Simulation summary

compound & case & theory & remark & result \\
\hline
fivefold site of GaF$_{3}$(01$\bar{1}$2) & reaction Ga* + 3 F* + Si(CH3)3(OCH3)(g) → Ga vacancy + GaF2(OCH3)(g) + SiF(CH3)3(g) at a top Ga atom (originally bonded to 5 F), cell area 2.01 nm² & RPBE//r²SCAN+rVV10 & r2SCAN+rVV10 missed its lab check on which materials etch & overall reaction energy, normalised to the number of atoms removed 1.92 eV \\
substitutional F at the O site in amorphous InGaZnO$_{4}$ quenched at 270 K/ps & on O site, pre-defect bond distances to Ga/In/In = 1.82/2.14/2.32 Å, E$_{C}$ − E$_{F}$ = 0, w.r.t. ½F$_{2}$ and ½O$_{2}$ & HISS & a learned potential made the glass; not checked against measurements; one site in one model & energy required to form the defect in charge state +1 -0.48 eV; energy required to form the defect in charge state -1 0.40 eV \\